Calculated properties

a mean-field microkinetic model on RPBE//rev-vdW-DF2 (worse than guessing on published processes) run on thermal ALD cycle NiCl2 → purge → SiCl4 → purge → H2 → purge for NiSi2 on the Si-terminated (111) surface of NiSi2, doses: 10 Pa for 2 s then 100 Pa for 10 s then 100 Pa for 10 s, with 5 s purges (remark: this model missed its lab check; growth from the precursor alone may be false; some by-products' volatility is assumed; saturation is unsure, as dense layers rebuild the surface; no growth of NiSi2; that may be false, as this functional puts deposition too far uphill) finished: net GPC (Ni, 100 °C) = 0.00 atoms/nm², net GPC (Si, 100 °C) = 0.00 atoms/nm², net GPC (Ni, 300 °C) = 0.00 atoms/nm², net GPC (Si, 300 °C) = 0.00 atoms/nm²